Computed values

perovskite SrTiO3 with 2 Ca for Sr and 2 Zr for Ti in 8 formula units (one quasi-random cell, stress-free, space group P1, pseudocubic axes a ≤ b ≤ c) was studied in PBEsol on r2SCAN+rVV10 geometries (remark: not checked against measurements), where its mean Z*aa(Ca) equals 2.55 e, its ⟨Z*bb⟩ of Ca equals 2.48 e, its mean Ca Born charge Z* parallel to the c axis equals 2.54 e, its mean Z*aa(Sr) equals 2.51 e, its ⟨Z*bb⟩ of Sr equals 2.53 e and its mean Sr Born charge Z* parallel to the c axis equals 2.57 e. Within r2SCAN+rVV10, an O atom (bonded to C and Hf; O-C 1.40 Å, O-Hf 1.93 Å) of intact adsorbed Hf(OiPr)4 on non-crystalline Al2O3 carrying 7.2 OH per nm² of surface (0.45 nm⁻² coverage) (remark: one small patch, and a learned potential made the glass; the surface is metastable, as it has a lower form) is found to have a vertical offset Δz from the highest non-H atom of the pre-adsorption surface of 2.3 Å.